Computed values

## O vacancy in amorphous In–Ga–O with a cation ratio In:Ga of 1:2, 180-atom supercell, sample 2
HSE06 + transition-state theory with r2SCAN prefactors results
remark: a learned potential made the glass; not checked against measurements; corrected for the glass's own relaxation
common logarithm of the defect's effective diffusion coefficient in cm² s⁻¹, 100 °C, E_F = E_C, trapping at charge 0 included: -23.3
common logarithm of the defect's effective diffusion coefficient in cm² s⁻¹, 200 °C, E_F = E_C, trapping at charge 0 included: -18.7
common logarithm of the defect's effective diffusion coefficient in cm² s⁻¹, 300 °C, E_F = E_C, trapping at charge 0 included: -15.7
common logarithm of the defect's effective diffusion coefficient in cm² s⁻¹, 400 °C, E_F = E_C, trapping at charge 0 included: -13.5